{"formula": "Fe(110) on LaInO3(001) (orthorhombic perovskite structure)", "xc": "r2SCAN+rVV10", "spacing [Å]": 1.32}
{"formula": "cubic NaF (100) on tetragonal HgI2 (001)", "xc": "r2SCAN+rVV10", "work of separation [J/m²]": 0.159, "shortest distance across [Å]": 3.35, "interface dipole [eV]": -0.334}
{"formula": "Ti (0001)/single-layer WSe2", "xc": "r2SCAN+rVV10 with HSE06 band edges", "remark": "this method failed a lab check: a barrier's change between two contacts, against spectra", "electron barrier [eV]": 0.747, "hole barrier [eV]": 1.00}
{"formula": "CdTe–Hg0.6875Zn0.125Cd0.0625Mg0.125Te heterointerface (substrate: CdTe(001))", "xc": "HSE06 with spin–orbit coupling", "electron barrier from the first layer into the second [eV]": -0.681, "hole barrier from the first layer into the second [eV]": -0.280, "computed first layer's gap [eV]": 1.27, "computed second layer's gap [eV]": 0.305}
{"formula": "hexagonal MoS2 (0001) on rhombohedral Ba3As2O8 (0001)", "xc": "r2SCAN+rVV10", "work of separation [J/m²]": 0.322, "shortest distance across [Å]": 3.54, "interface dipole [eV]": 0.475}
{"formula": "tetragonal Mo2N (001) on hexagonal BN (0001)", "xc": "r2SCAN+rVV10", "remark": "this method failed a lab check: work of separation", "work of separation [J/m²]": 0.709}
{"formula": "film of hexagonal AlN (10-10) on tetragonal Ca2ZnN2 (110)", "xc": "r2SCAN+rVV10 with HSE06 band edges", "valence offset (film less substrate) [eV]": -0.656, "conduction offset (film less substrate) [eV]": 3.39}
{"formula": "film of tetragonal LaOF (100) on 2H delafossite AgAlO2 (10-10)", "xc": "r2SCAN+rVV10 with HSE06 band edges", "valence offset (film less substrate) [eV]": 0.375, "conduction offset (film less substrate) [eV]": 3.89}
{"formula": "rhombohedral NaNO3 (10-14) on monoclinic InTaO4 (110)", "xc": "r2SCAN+rVV10", "work of separation [J/m²]": 0.737, "shortest distance across [Å]": 2.25, "interface dipole [eV]": -1.39}
{"formula": "film of P-AuBr (001) on antiferroelectric PbZrO3 (001)", "xc": "r2SCAN+rVV10 with HSE06 band edges", "valence offset (film less substrate) [eV]": -0.226, "conduction offset (film less substrate) [eV]": -1.26}
{"formula": "V2ReC", "sg": "P63/mmc", "case": "partner: Ru(0001)", "xc": "r2SCAN+rVV10", "work of adhesion to Ru(0001) by r2SCAN+rVV10 [J/m²]": 6.81}
{"formula": "Hf on InAs(001)", "xc": "r2SCAN with HSE06 band edges", "remark": "this method failed a lab check: a barrier's change between two contacts on one III–V crystal; this method failed a lab check: a barrier's change between two nitrides or other such compounds on Si or Ge", "electron barrier [eV]": -0.452, "hole barrier [eV]": 0.701}
{"formula": "Mo2Ti3Sc5B14C3", "sg": "P3m1, #156", "xc": "DFT (r2SCAN)", "bulk modulus [GPa]": 233}
{"formula": "RhCoFeMn", "sg": "F-43m, #216", "xc": "DFT (r2SCAN)", "largest atomic moment [μB]": 3.56, "magnetisation [T]": 2.07, "size of the spin polarisation at Fermi level [%]": 56, "lead of parallel spins over the best other order [meV per magnetic atom]": 175}
{"formula": "hexagonal YCu5 (11-21) on TiO2 (100) (P42/mnm)", "xc": "r2SCAN+rVV10", "remark": "this method failed a lab check: work of separation", "work of separation [J/m²]": 1.41}
{"formula": "tetragonal AgAlS2 (101) on orthorhombic perovskite BaTiO3 (010)", "xc": "r2SCAN+rVV10", "work of separation [J/m²]": 1.16, "shortest distance across [Å]": 1.78, "interface dipole [eV]": 2.56}
{"formula": "Fm-3m NaCl(100) on R-3c NdAlO3(01-12)", "xc": "r2SCAN+rVV10", "shortest distance across [Å]": 2.20}
{"formula": "cubic ThN (100) on cubic SrO (100)", "xc": "r2SCAN+rVV10", "remark": "this method failed a lab check: work of separation", "work of separation [J/m²]": 2.05}
{"formula": "baddeleyite-type ZrO2 (−111) with a Fe (110) overlayer", "xc": "r2SCAN+rVV10", "remark": "this method failed a lab check: a work of adhesion's change between two substrates", "work of separation [J/m²]": 1.67, "work of adhesion (at most twice the metal's surface energy) [J/m²]": 1.67, "contact angle [degrees]": 114, "experiment": "Fe on ZrO2: work of adhesion = 1.37 J/m² (liquid metal, in Ar + H2, sessile drop contact angle)"}
{"formula": "Y2Si2O7 (110) with a TiN (001) overlayer", "xc": "r2SCAN+rVV10 with HSE06 band edges", "electron barrier [eV]": 1.82}
{"formula": "film of cubic CaS (100) on cubic PbTiO3 (100), lattice match 2", "xc": "r2SCAN+rVV10 with HSE06 band edges", "valence offset (film less substrate) [eV]": 0.938, "conduction offset (film less substrate) [eV]": 1.63}
{"formula": "Ga2Ir7Pr3", "sg": "R-3m, #166", "case": "partner: Cu(111), face: (1 1 0)", "xc": "a learned potential, on a structure that it relaxed and DFT didn't", "work of adhesion to Cu(111) by a learned potential, on a structure that it relaxed and DFT didn't [J/m²]": 3.29, "wetting ratio with Cu(111) by a learned potential, on a structure that it relaxed and DFT didn't": 0.92}
{"formula": "film of monoclinic TaON (100) on ferroelectric orthorhombic HfO2 (100), lattice match 2", "xc": "r2SCAN+rVV10 with HSE06 band edges", "valence offset (film less substrate) [eV]": 1.31, "conduction offset (film less substrate) [eV]": -1.66}
{"formula": "4H SiC (11-20) with a hexagonal HfB2 (11-20) overlayer", "xc": "r2SCAN+rVV10 with HSE06 band edges", "remark": "this method failed a lab check: a barrier's change between two metals on one substrate", "electron barrier [eV]": 0.780, "hole barrier [eV]": 2.36}